Calculated properties

| Crystal | System | Functional | Remark | Calculated Γ-point band gap of the cell at the transition state [eV] |
|---|---|---|---|---|
| amorphous La2Si2O7 | reaction La-O + NH3 → La-NH2 + H-O of one molecule with one La-O bond, at one 2.68 Å bond picked as typical, with the attacked La bonded to 7 O, and the leaving O to 1 Si and 3 La at angles of 88°, 102° and 105° to the bond | PBE0-D3(BJ) on r²SCAN+rVV10 geometries | a learned potential made the glass; a higher saddle may lie on the way | 6.61 |
| As₂Se₃ glass | reaction As-As + H2 → As-H + H-As of one molecule with one As-As bond, at one 2.54 Å bond picked for a low product, with the attacked As bonded to 2 Se and 1 As, and the leaving As to 2 Se and 1 As at angles of 84° and 114° to the bond | PBE0-D3(BJ) on r²SCAN+rVV10 geometries | a learned potential made the glass; a higher saddle may lie on the way | 1.64 |